Crystal; Symmetry; Functional; Volume [Å³ per atom]
MgCdZnO3; No. 156; LDA; 10.5